Computed values

With r2SCAN meta-GGA, we obtain for CuAg3Hg2Si2S8 [P1] a CBM effective mass of 0.20 m₀.
Calculations on AlCsTe2 [No. 71] with r2SCAN meta-GGA yield a volume per atom of 42.8 Å^3/atom.